We ran HSE06 ΔSCF on r2SCAN geometries on an In atom (with a share of the trapped electrons; neighbours O at 2.11, 2.25, 2.34 and 2.50 Å; nearest metal In at 3.25 Å; 2.19 Å from the defect) at an O vacancy (charge 0; the missing O was bonded to 1 In, 1 Ga and 1 Zn; nearest metals Zn at 2.2 Å, In at 2.2 Å, Ga at 2.6 Å, Zn at 3.2 Å and Zn at 3.3 Å) in low-density amorphous InGaZnO4 (5.53 g/cm³) (remark: not checked against measurements; a learned potential made the glass; it may ionize in a larger cell) and found that its core-electron binding energy shift ΔCEBE of In 3d from the In mean in the defect-free film is -1.56 eV.